At the TASK level, an O vacancy with added 2 F near the interface of HfO2/SiO2 on Si(001) (model 2) (0.0 Å into the Si from interface 1, the upper (001) face of Si against SiO2) (remark: one site in one model; a metastable level in HSE06; the same calculation in HSE06 missed its lab check) shows a trap energy E$_{T}$ − E$_{V}$ for the +2/+1 transition, referenced to the Si valence band of 0.09 eV. According to HISS, B on Si's site near the interface of SiO2 on Si(001) (model 2) (0.6 angstroms inside the SiO$_{2}$ (amorphous) from interface 1) (remark: one site in one model; the same calculation in HSE06 missed its lab check) has a trap energy E$_{T}$ − E$_{V}$ for the +1/0 transition, referenced to the Si valence band of 0.37 eV and a trap energy E$_{T}$ − E$_{V}$ for the 0/-1 transition, referenced to the Si valence band of 1.25 eV. At the hybrid DFT (HSE06) level, H interstitial near the Si(001) interface with Si$_{4}$O$_{5}$N$_{2}$ (d = 1.3 Å into Si from interface 1, N-bonded (1) for q = +1, Si-bonded (1) for q = -1) (remark: one site in one model; one charge is only metastable; its rebonding leaves an atom further out short of a bond; its depth differs with its charge; this method missed its lab check) shows a trap energy E$_{T}$ − E$_{V}$ for the +1/0 transition, referenced to the Si valence band of 1.51 eV, a (+1/0) charge transition level below the CBM of Si of -0.39 eV, an E$_{t}$ − E$_{v}$ (+1/0), a-Si$_{4}$O$_{5}$N$_{2}$ of 4.01 eV and an E$_{CBM}$(a-Si$_{4}$O$_{5}$N$_{2}$) − ε(+1/0) of 1.99 eV.